Computed values

LDA on r2SCAN+rVV10 geometries run on a free-standing (111) film of 5 cation layers cut from monoclinic (P21/c) HfO2, with 4 × (O replaced by 2 F) on each face per 49 Å² cell (remark: not checked against measurements) finished: surface energy (mean of both faces, relative to the crystal and free HF and H2O at 0 K) = -0.79 J/m2, energy relative to the bulk monoclinic (P21/c) phase and free HF and H2O at 0 K = -238.2 meV per cation, energy change from the bare film (per O replaced by 2 F, taking up HF and giving off H2O, negative if favorable) = -1.842 eV, magnitude of the difference between its faces' vacuum levels = 0.00 eV
LDA on r2SCAN+rVV10 geometries run on free-standing Hf₀.₅Zr₀.₅O₂ slab (parent phase: monoclinic P21/c, orientation: (111), cation layers: 5), interleaved Hf and Zr planes, top and bottom surfaces each with 1 H₂O adsorbed per 49 Å² cell (remark: the same calculation in r2SCAN+rVV10 missed its lab check) finished: surface energy (mean of both faces, relative to the crystal and free H2O at 0 K) = 0.91 J/m2, energy change from the bare film (per H2O taken up, negative if favorable) = -2.054 eV
r2SCAN on r2SCAN+rVV10 geometries run on free-standing ZrO₂ slab (parent phase: monoclinic P21/c, orientation: (-111), cation layers: 5), adsorbate density 3 NH₃/44 Å² on each face (remark: not checked against measurements) finished: surface energy (mean of both faces, relative to the crystal and free NH3 at 0 K) = 0.24 J/m2, energy relative to the bulk monoclinic (P21/c) phase and free NH3 at 0 K = 65.8 meV per cation, energy change from the bare film (per NH3 taken up, negative if favorable) = -0.833 eV
one-shot HSE06 on r2SCAN+rVV10 orbitals and geometries run on unsupported (001) slab of rutile TiO₂ (space group P42/mnm) containing 16 cation layers, without adsorbed species (remark: not checked against measurements) finished: surface energy (mean of both faces) = 1.35 J/m2
LDA on r2SCAN+rVV10 geometries run on 10-cation-layer free-standing (110) slab of NaCl-type GaN (Fm-3m), without adsorbed species (remark: not checked against measurements; it may have no barrier to the lower form; only metastable) finished: surface energy (mean of both faces) = 2.10 J/m2, energy relative to the bulk wurtzite (P63mc) phase = 1202.7 meV per cation, magnitude of the difference between its faces' vacuum levels = 0.00 eV